Calculations on ZnPt6Nb [P4/mmm] with PBEsol yield a density of states within about 0.4 eV of the Fermi level of 0.493 states/eV per atom.
Calculations on Al5P2As2Sb [C2] (cell parameters taken from Ga5P2As2Sb) with r²SCAN yield a mean distance to the nearest neighbour of 2.413 Å and a mean distance from the Al site to its 4 nearest neighbours of 2.458 Å.
With MACE-MPA-0 (machine-learned potential), we obtain for CoMoAs2 [P63/mmc] a volume of 15.1 Å³/atom.
With PBEsol, we obtain for ZrLi3NaSe2S2 [Cmm2] an extinction coefficient at 193 nm of 1.069.
With PBEsol, we obtain for Zr4N2O5 [I4cm] ((110) plane strained biaxially by -1%) an energy relative to the unstrained cell of 2.947 meV/atom and a mean in-plane stress, positive in tension of -4.029 GPa.
With PBEsol, we obtain for CsSbTe2 [R3m] (+1.2% shear, axes [0001] and [11-20]) a computed smallest direct gap of 1.120 eV.
Calculations on Ga2SrBaF10 [Imm2] with PBEsol yield a mean electron mass of 0.59 m_e.
Calculations on Ni3Na2O4 [Immm] with PBEsol yield an energy of formation of -1.09 eV/atom.